DFT results

S2 Se1 Sn2 Te1 [Pm] | r²SCAN+rVV10 (remark: doubtful: it includes the strain energy of another functional's geometry) | formation energy -0.38 eV per atom
Ti2Mo3 [C2/m] | r²SCAN+rVV10 (remark: doubtful: it includes the strain energy of another functional's geometry) | formation energy -0.07 eV per atom
Sr4Zn [I4/m] | PBEsol | formation energy -0.04 eV per atom
Ba-Sr-Pt compound Ba3SrPt3 [R-3] | rev-vdW-DF2 (remark: doubtful: it includes the strain energy of another functional's geometry) | formation energy -0.72 eV per atom